Task: estimate the r2SCAN+rVV10 result for germanium-antimony-sulfur glass (31 at.% Ge, 33 at.% Sb and 36 at.% S) (remark: a learned potential made the glass).
Answer: specific heat capacity in the harmonic approximation at 100 K 0.217 J/g·K, specific heat capacity in the harmonic approximation at 150 K 0.265 J/g·K, specific heat capacity in the harmonic approximation at 200 K 0.291 J/g·K, specific heat capacity in the harmonic approximation at 250 K 0.305 J/g·K, specific heat capacity in the harmonic approximation at 300 K 0.314 J/g·K and specific heat capacity in the harmonic approximation at 400 K 0.323 J/g·K